DFT results

1. clean Si(001)-2×1, gain peak (mostly the Si-H stretch of SiH bonded to three Si) in the infrared difference spectrum (after less before, reacting groups only, field normal to the surface, 20 cm-1 line width) of the step Si2H6(g) → Si2H5* + H* (at neighbouring atoms of two dimers in one row (bare Si and bare Ge)), 2.4 nm² cell: r2SCAN+rVV10 (remark: not checked against measurements; this method's intensities are noisy on Si and Ge, and weak ones by twofold or more; the product may have lower forms) increase in infrared intensity per cell (equivalent single line of the same height) 12 km/mol
2. surface-hydroxylated α-Al2O3(0001) with bridge-bonded OH at an areal density of 15.3 nm⁻², gain peak (mostly the O-C stretch of CH3 bonded to O; the higher in wavenumber of 2 such) in the infrared difference spectrum (after less before, reacting groups only, field normal to the surface, 20 cm-1 line width) of the step O-H* + Hf(OMe)4 → O-Hf(OMe)3* + MeOH, cell covering 1.4 square nanometres: r2SCAN+rVV10 (remark: not checked against measurements; the product may have lower forms) increase in infrared intensity per cell (equivalent single line of the same height) 60 km/mol
3. α-cristobalite SiO2(101) with 4.9 NH2 per nm², gain peak (mostly the bend of NH bonded to Hf and Si) in the infrared difference spectrum (after less before, reacting groups only, field normal to the surface, 20 cm-1 line width) of the step N-H* + Hf(NEtMe)4 → N-Hf(NEtMe)3* + HNEtMe, 1.6 nm² cell: r2SCAN+rVV10 (remark: not checked against measurements; one of several forms of this termination; the product may have lower forms) increase in infrared intensity per cell (equivalent single line of the same height) 110 km/mol
4. bare AlN(10-10), gain peak (mostly the symmetric C-H stretch of CH3 bonded to Si) in the infrared difference spectrum (after less before, reacting groups only, field normal to the surface, 20 cm-1 line width) of the step SiMe3(NMe2) → SiMe3* + NMe2*, cell covering 0.9 square nanometres: r2SCAN+rVV10 (remark: not checked against measurements; the product may have lower forms) increase in infrared intensity per cell (equivalent single line of the same height) 18 km/mol